r-Al<sub>2</sub>Ti, Nb<sub>Ti</sub> defect, 1 in 8 by TPSS (remark: doubtful: it includes the strain energy of another functional's geometry) => substitution energy 0.26 eV
orthorhombic CHfTi (#65), Zr<sub>Ti</sub> defect, 1 in 8 by PBEsol => substitution energy 0.41 eV
monoclinic GeSb<sub>2</sub>SnTe<sub>5</sub> (#8), Cl<sub>Te</sub> defect (site 2 of 5), 1 in 20 by r²SCAN+rVV10 (remark: doubtful: it includes the strain energy of another functional's geometry) => substitution energy -1.06 eV
orthorhombic Al<sub>3</sub>As<sub>2</sub>P (#44), Ge<sub>As</sub> defect, 1 in 10 by r²SCAN+SOC (remark: doubtful: it includes the strain energy of another functional's geometry) => substitution energy 2.34 eV
γ-Ir<sub>2</sub>Zn<sub>11</sub>, Ru<sub>Ir</sub> defect, 1 in 4 by PET-OMat-S (machine-learned potential) => substitution energy 0.51 eV
TaMoS2Se2 (P-6m2), As substituting for S, 1 in 8 by PET-OMAD-S (machine-learned potential) (remark: doubtful: it includes the strain energy of another functional's geometry) => substitution energy 1.35 eV
trigonal Co<sub>2</sub>Si<sub>6</sub>V (#164), Sn<sub>Si</sub> defect (next to 1 Co, 3 Si and 3 V), 1 in 24 by MACE-MPA-0 (machine-learned potential) => substitution energy 0.38 eV
monoclinic C<sub>2</sub>Hf<sub>5</sub>N<sub>4</sub>V (#8), Zr<sub>Hf</sub> defect (site 3 of 5), 1 in 15 by r²SCAN (remark: doubtful: it includes the strain energy of another functional's geometry) => substitution energy 0.29 eV
hexagonal MoSe<sub>4</sub>Ta (#187), Cl<sub>Se</sub> defect (next to 3 Ta), 1 in 16 by PET-OMAD-S (machine-learned potential) (remark: doubtful: it includes the strain energy of another functional's geometry) => substitution energy -0.77 eV
rhombohedral GaInO<sub>3</sub> (#155), N<sub>O</sub> defect (next to 2 Ga), 1 in 24 by PBEsol => substitution energy 4.65 eV
Ge3Si3N8 (P-6), C substituting for N (next to 3 Ge), 1 in 16 by PBE => substitution energy 2.42 eV
CoPdNiSi6 (P3m1), Ru substituting for Ni, 1 in 4 by PBEsol => substitution energy -0.06 eV
trigonal GaInN<sub>2</sub> (#156), Si<sub>N</sub> defect (site 3 of 6), 1 in 18 by PBEsol => substitution energy 3.84 eV
Cd2Al5 (I4/mmm), Ag substituting for Cd, 1 in 10 by revPBE+D3(BJ) (remark: doubtful: it includes the strain energy of another functional's geometry) => substitution energy -0.34 eV
MoAlB MAB phase (Cmcm), Ga substituting for Al, 1 in 10 by PBE (remark: doubtful: it includes the strain energy of another functional's geometry) => substitution energy 0.47 eV
AgGaTe2 (I-42d), Zn substituting for Ag, 1 in 8 by MACE-MPA-0+D3(BJ) (machine-learned potential) => substitution energy -0.20 eV
rhombohedral Al<sub>4</sub>NiRu (#166), Co<sub>Ru</sub> defect, 1 in 4 by SevenNet-0 (machine-learned potential) => substitution energy -0.12 eV
orthorhombic GeO<sub>4</sub>Si (#65), In<sub>Ge</sub> defect, under +1.6% of biaxial strain in the (001) plane ({001} on the underlying tetragonal axes), 1 in 4 by PBE (remark: doubtful) => substitution energy 2.95 eV
L10 CuNi, Pd<sub>Ni</sub> defect, 1 in 16 by PBE (remark: doubtful: it includes the strain energy of another functional's geometry) => substitution energy -0.15 eV
B20 cobalt monogermanide, Fe<sub>Co</sub> defect, 1 in 16 by PET-OMat-S (machine-learned potential) => substitution energy 0.25 eV
trigonal GeSi<sub>3</sub> (#156), As<sub>Ge</sub> defect, under -1.5% of biaxial strain in the (0001) plane, 1 in 9 by PW91 (remark: doubtful: it includes the strain energy of another functional's geometry) => substitution energy 0.48 eV
Cd8Se5Te3 (Cm), S substituting for Se (site 1 of 5), 1 in 10 by BLYP (remark: doubtful: it includes the strain energy of another functional's geometry) => substitution energy 0.02 eV
rhombohedral CoCuIn<sub>2</sub>Li<sub>4</sub> (#160), Ni<sub>Li</sub> defect (next to 1 Co, 3 Cu and 4 Li), 1 in 16 by MACE-MPA-0 (machine-learned potential) => substitution energy 0.51 eV
InGaAl4As6 (P2), Sn substituting for As (next to 4 Al), 1 in 12 by SevenNet-0 (machine-learned potential) => substitution energy 1.43 eV